DFT results

HSE06 on r2SCAN geometries predicts that an O atom (bonded to 1 In, 1 Ga and 1 Zn; 3.17 Å from the defect) at an O vacancy holding one H (charge +1; as H on metal; the missing O was bonded to 2 In and 2 Zn; nearest metals In at 2.2 Å, Zn at 2.3 Å, Zn at 3.2 Å, In at 3.3 Å and Ga at 3.5 Å) in low-density a-InGaZnO₄ model with ρ = 5.24 g·cm⁻³ (remark: such values missed their lab check; a learned potential made the glass; includes a lasting rearrangement of the glass) has a ¹⁷O quadrupole coupling constant (C_Q) of 6.01 MHz.
rev-vdW-DF2 gives an ordered monolayer of the phosphonic acid C10H6F17O3P (R-PO(OH)2 → RPO3H* + H*, R = 1H,1H,2H,2H-perfluorodecyl, H* on a surface anion) on bare monoclinic HfO₂(001) substrate (Γ = 3.79 molecules nm⁻², 1/cell) (remark: this kind of calculation missed its lab check; includes a rearrangement of the surface) a SAM thickness (uncoated surface's top atom to molecules' top atom, H atoms excluded) of 14.7 Å.
r2SCAN on HSE06 geometries gives the Ge_Si–C_N pair in β-trisilicon tetranitride (charge 0, spin 1/2, on the N site with 3 Si at a mean 1.73 Å, about Cs symmetry, nucleus: N with 3 Si at 1.74 to 1.75 Å, 2.84 Å from the atom with the most spin, mean of 2 alike) (remark: in a test radical the isotropic part was over 25% off the all-electron value) a ¹⁴N Fermi contact hyperfine constant of 9.08 MHz and a ¹⁴N anisotropic hyperfine constant b (A∥ = a + 2b) of 3.81 MHz.
r2SCAN with semicore states predicts that an In atom (bonded to 5 O at 2.03 to 2.40 Å) in am-In₂O₃ (no defects, quench #4) (remark: such values missed their lab check, which had only other elements; a learned potential made the glass; the sign means little, as η is near 1) has an indium-115 quadrupolar coupling C_Q of 335 MHz.
rev-vdW-DF2 predicts that the band of the antisymmetric Si-O stretch of O bonded to two Si (one mode per cell) at the reacting site after the step O-H* + Si2Cl6 → O-Si(SiCl3)Cl2* + HCl (SiCl3 = trichlorosilyl) on amorphous SiO₂ surface model (OH coverage = 4.1 nm⁻²) (1.5 nm² supercell) (remark: such values missed their lab check in r2SCAN+rVV10; one small patch, and a learned potential made the glass; the product may have lower forms) has a band position (harmonic approximation) of 1103 cm-1.
ωB97M-V/SMD//B3LYP-D4 predicts that the aqueous cleavage of the Si-C bond of Si(OH)2F-CH2SiH3 (a cluster model of SiC or SiCO) by water (3 further explicit waters, in pure water, associative path) (remark: this method missed its lab check; in ωB97M-V/SMD it lies below a neighboring minimum, so is no barrier from that side) has a ΔG_TS1 vs. isolated reactants (Si–O bond making plus 3 H transfers, T = 25 °C) of 81.0 kJ mol⁻¹.
HSE06 on r2SCAN+rVV10 geometries predicts that Ca and Zr co-doped wurtzite AlN (4.17% and 4.17% of cation sites, respectively) (zero external stress, random alloy modelled by one Al₄₄Ca₂Zr₂N₄₈ SQS) (remark: this method missed its lab check) has a calculated VBM–CBM gap (counting any defect levels) of 4.7 eV.
HSE06-D3(BJ)//r2SCAN+rVV10 with a ωB97M-V cluster correction gives the reaction O-H* + WF6 → O-WF5* + HF (first ligand exchange) on germanium (100)-(2×1) surface passivated with one OH and one H per dimer, OH groups in a line on one side of the dimer row (surface cell area 1.28 nm²) (remark: r2SCAN+rVV10 missed its lab check on barriers) an Ea (relative to the adsorbed state) of 0.91 eV, an apparent barrier referenced to separated reactants of -0.02 eV, a backward barrier from the adsorbed products of 1.36 eV and a ΔE‡_overall, largest rise from any state to a subsequent one, desorption step included of 0.91 eV.
DFT (PBEsol) gives a 4-atom In cluster on bare tetragonal W2N(001), of the β-Mo2N type (lowest form found, unreacted with the surface) (remark: the same calculation in r2SCAN+rVV10 missed its lab check; the surface is metastable, as it has a lower form) an energy per atom to break the cluster up completely into isolated adatoms on the surface of -0.02 eV, a reaction energy for cluster(N) → cluster(N−1) + isolated adatom, all adsorbed of 0.03 eV, a binding energy per atom relative to free atoms (positive = bound) of 3.49 eV and an energy required to break up into separate 2- and 2-atom clusters on the surface of 0.60 eV.
transition-state theory on r2SCAN+rVV10 predicts that Mo(C6H6)2 adsorbed on a full inhibitor layer of acetylacetone (enol) (bound by Hacac → C5H7O2* + ½ H2; 3.3 per nm²) on pristine Mo(110) (surface cell area 1.54 nm², p = 10 Pa) (remark: not checked against measurements; a structure isn't fully relaxed; with estimated vibrations) has a log10 θeq of the intact molecule at 250 °C, neglecting reactions of -7.9.
r2SCAN with semicore states gives an O atom (bonded to 1 Ga and 2 Zn at 1.87 to 1.91 Å) in amorphous 1:3:2 indium-gallium-zinc oxide (no defects, quench #5) (remark: such values missed their lab check; a learned potential made the glass) a ¹⁷O quadrupole coupling constant (C_Q) of 4.85 MHz.
optB88-vdW//rev-vdW-DF2 gives BH2OC(CH3)(CHC(CH3)(O)) adsorbed on Co(0001) (remark: the same calculation in rev-vdW-DF2 missed its lab check on binding energies) a free energy of adsorption with harmonic vibrational contributions at 200 °C and 10 Pa of -0.09 eV, a free energy of adsorption with harmonic vibrational contributions at 300 °C and 10 Pa of 0.22 eV and a free energy of adsorption with harmonic vibrational contributions at 400 °C and 10 Pa of 0.52 eV.
DFT (PBEsol) predicts that cerium-doped ZrO₂ in the polar Pca2_1 phase, Ce on 6.25% of cation sites ((001) film, +3% biaxial strain, Zr₃₀Ce₂O₆₄ SQS cell, single domain, axis 1 = long axis, axis 3 ∥ P (fluorite reference)) (remark: not checked against measurements) has a d33,f along the film normal of -8.41 pm/V.
r2SCAN meta-GGA gives an O atom (bonded to 1 Ga and 3 Zn at 1.83 to 2.32 Å) in amorphous Ga-Zn mixed oxide with a molar Ga-to-Zn ratio of 5:1 (no defects, quench #1) (remark: such values missed their lab check; a learned potential made the glass; the sign means little, as η is near 1) a ¹⁷O quadrupole coupling constant (C_Q) of 3.68 MHz and a ηQ of 0.92.
harmonic transition-state theory on optB88-vdW//rev-vdW-DF2 predicts that cyclo[C(CHCH₂)CHCHCHCH]* + * → cyclo[C(CHCH)CHCHCHCH]* + H* over Rh(211) (remark: the same calculation in rev-vdW-DF2 missed its lab check on barriers) has a decadic logarithm of the forward rate coefficient in s⁻¹ at 200 °C of 5.2, a decadic logarithm of the forward rate coefficient in s⁻¹ at 300 °C of 6.5, a decadic logarithm of the forward rate coefficient in s⁻¹ at 400 °C of 7.5 and a log10 of the reverse rate constant in s⁻¹ at 300 °C, per site at unit coverages of 8.7.
r2SCAN + Landauer transport gives the (10-13)[1-210] symmetric tilt grain boundary in hcp Ru (remark: this method missed its lab check; may not be converged) a RA of 0.318 fΩ m², a 1 − T̄ (T̄ = mean electron transmission probability) of 35.8 % and an area-normalized Landauer conductance of 1.127 ×10¹⁵ S/m².
RPBE//rev-vdW-DF2 gives SiCl₃CH₃* → CH₃* + SiCl₃* on Si-terminated PtSi(011) (b < a < c) (remark: not checked against measurements) a ΔE_rxn (species adsorbed separately) of -1.11 eV.
RPBE//r2SCAN+rVV10 gives the reaction SiHCl(g) → SiHCl* (addition to dangling bonds; one Si atom bonds to the bare site) at a bare Si atom on otherwise H-saturated 4H-SiC(0001) (H* on an Si next to the site, 0.98 nm² cell) (remark: not checked against measurements) a reaction energy relative to the separated reactants of -1.46 eV.
CCSD(T)//PBE0-D3(BJ) gives the gas-phase reaction Nb(OEt)5 → Nb(OH)(OEt)4 + C2H4 (remark: not checked against measurements) a one-step enthalpic barrier at 298 K of 259.1 kJ mol⁻¹.
optB88-vdW//rev-vdW-DF2 predicts that adsorbed CH₃NH₂ on Si-terminated TaSi₂(101̄2) (remark: the same calculation in rev-vdW-DF2 missed its lab check) has a binding energy to the surface (negative if bound) of -1.04 eV and a formation energy relative to CH₄(g), NH₃(g) and H₂(g) of -0.02 eV.
PBEsol on r2SCAN geometries gives the model's 14 O atoms bonded to one Al and one Ta in the amorphous Al2O3 in a stack of amorphous Al₂O₃ layer between (001)-oriented TaN electrodes with an additional 4.8 oxygen atoms per square nanometre (remark: atoms' shifts narrowly missed their lab check; one small model of the interface; the stack has a lower, rebuilt form; the shift's zero is unsure by a few tenths of an eV) an avg. initial-state O 1s BE shift vs. the mean BE in a-Al₂O₃, 3–5.5 Å from the metal of 0.02 eV, a minimum initial-state O 1s core-level shift relative to the mean line in amorphous Al₂O₃ 3 to 5.5 Å from the metal of -0.29 eV and a maximum initial-state O 1s core-level shift relative to the mean line in amorphous Al₂O₃ 3 to 5.5 Å from the metal of 0.73 eV.
HSE06 hybrid DFT gives Cu on Zr's site in monoclinic ZrO2 (P21/c) (charge -2, spin 1/2, about C1 symmetry, nucleus: O with 1 Cu at 1.96 Å and 3 Zr at 2.13 to 2.25 Å, 1.96 Å from the atom with the most spin) a smallest-magnitude principal value of the ¹⁷O hyperfine tensor of -25.0 MHz, a principal component of A(¹⁷O) with the second-largest magnitude of -25.1 MHz, a largest-magnitude principal value of the ¹⁷O hyperfine tensor of -50.6 MHz and a core contribution to the ¹⁷O Fermi contact term of 6.13 MHz.
r2SCAN+rVV10 gives Pbca HfO₂ doped with 6.25% Si on the cation sublattice plus 3.12% uncompensated vacancies on the O sublattice (zero external stress, random alloy modelled by one Hf₃₀Si₂O₆₂ SQS) (remark: not checked against measurements) a min(apc, bpc, cpc) of 4.969 Å, an intermediate pseudocubic lattice parameter of 5.050 Å and a longest pseudocubic lattice parameter of 5.197 Å.
transition-state theory on rev-vdW-DF2//r2SCAN+rVV10 predicts that tricarbonyl(trimethylenemethane)ruthenium adsorbed on a full inhibitor layer of butylamine (bound by BuNH2 → C4H10N* + ½ H2; 6.1 per nm²) on pristine Cu(111) (surface cell area 1.48 nm², p = 10 Pa) (remark: not checked against measurements; with estimated vibrations) has a log10 θeq of the intact molecule at 250 °C, neglecting reactions of -12.1.